Calculated properties

The (100) face of orthorhombic SrCo2Ga5 [No. 71] (7.9 Å thick film) was studied in HSE12, where its electronic density of states near the Fermi level (within about 0.2 eV) equals 0.456 states/eV per atom.